Simulation summary

At the rev-vdW-DF2 level, surface-bound Mo(NH3)(PF3)5 on (001)-oriented, Mo/N-terminated beta-phase Mo2N shows a sum of net atomic Bader charges over the adsorbate of -0.27 e, an adsorption-induced work function change at a coverage of one adsorbate per 1.62 nm² of 0.26 eV and a maximum harmonic vibrational wavenumber of the adsorbate of 3388 1/cm.

According to ωB97M-V//PBE0-D3(BJ), the gas-phase reaction In(iPr-fmd)3 → In(iPr-fmd)2 + iPr-fmd (iPr-fmd: N,N'-diisopropylformamidinato) (remark: not checked against measurements) has an enthalpy of bond dissociation at 298 K of 352.8 kJ/mol, a G(products) − G(reactants) at 298 K and 1 bar of 277 kJ/mol, a G(products) − G(reactants) at 500 K and 1 bar of 224 kJ/mol and a G(products) − G(reactants) at 700 K and 1 bar of 171 kJ/mol.